{"formula": "gas-phase reaction PMe2(NEt2) → PMe2 + NEt2", "xc": "a collision-limit estimate on r²SCAN-D4//PBE0-D3(BJ)", "remark": "not checked against measurements", "upper limit of log10 k∞ (k∞ in s⁻¹) at 200 °C": -8.0, "upper limit of log10 k∞ (k∞ in s⁻¹) at 300 °C": -3.1, "upper limit of log10 k∞ (k∞ in s⁻¹) at 400 °C": 0.3}
{"formula": "gas-phase reaction Ti(NMe2)3(OCH2CF3) → Ti(NMe2)3 + OCH2CF3", "xc": "a collision-limit estimate on CCSD(T)//PBE0-D3(BJ)", "remark": "not checked against measurements", "upper limit of log10 k∞ (k∞ in s⁻¹) at 200 °C": -32.9, "upper limit of log10 k∞ (k∞ in s⁻¹) at 300 °C": -23.6, "upper limit of log10 k∞ (k∞ in s⁻¹) at 400 °C": -17.1}